Calculated properties

| Formula | System | Theory | Remark | ²⁹Si isotropic hyperfine coupling constant [MHz] | ²⁹Si anisotropic hyperfine parameter b (with A∥ = a + 2b) [MHz] |
|---|---|---|---|---|---|
| c-Si | niobium interstitial, charge +2, spin 3/2, about Td symmetry, nucleus: Si with 4 Si at 2.35 to 2.44 Å and 1 Nb at 2.79 Å, 2.79 Å from the atom with the most spin, mean of 6 alike | PBEsol on HSE06 geometries | sensitive to the k-mesh; the isotropic part lacks core polarization | -1.42 | -3.06 |
| zinc-blende SiC | carbon divacancy, 3C polytype, charge +1, spin 1/2, about Cs symmetry, nucleus: Si with 3 C at 1.87 to 1.91 Å and 1 Si at 2.63 Å, with the most spin, mean of 2 alike | PBEsol on HSE06 geometries | the isotropic part lacks core polarization | -163 | -21.8 |
| α-quartz SiO₂ | beryllium incorporated on the silicon sublattice, charge -1, spin 1/2, about C1 symmetry, nucleus: Si with 4 O at 1.61 to 1.63 Å, 3.51 Å from the atom with the most spin | HSE06 | the isotropic part lacks core polarization | 15.4 | -1.80 |
| beta-Si₃N₄ | platinum interstitial, charge -1, spin 1/2, about C3h symmetry, nucleus: Si with 4 N at 1.73 to 1.74 Å, 6.06 Å from the atom with the most spin, mean of 6 alike | DD-PBE0 on HSE06 geometries | this charge is never the stable one; the isotropic part lacks core polarization | -1.34 | -0.05 |